## 1L PdS2 contacted by NbC(100)
r²SCAN+rVV10 with HSE06 band edges results
remark: this method failed a lab check: a barrier's change between two contacts, against spectra
Schottky barrier Φ_n: 0.612 eV
Schottky barrier Φ_p: 1.63 eV

## P63/mmc Hf2S(10-10) on R-3m KHoS2(0001)
r²SCAN+rVV10 with HSE06 band edges results
remark: this method failed a lab check: a barrier's change between two metals on one substrate; 4f levels left out
Schottky barrier Φ_n: 2.90 eV
Schottky barrier Φ_p: 0.278 eV

## C2/m CuAl(10-1)/R-3c IrF3(0001) interface
r²SCAN+rVV10 with HSE06 band edges results
remark: this method failed a lab check: a barrier's change between two metals on one substrate
Schottky barrier Φ_n: 0.968 eV
Schottky barrier Φ_p: 2.26 eV

## Fm-3m NbN(100)/Pnma Sb2S3(100) interface
r²SCAN+rVV10 with HSE06 band edges results
remark: this method failed a lab check: a barrier's change between two metals on one substrate
Schottky barrier Φ_n: 0.147 eV
Schottky barrier Φ_p: 1.64 eV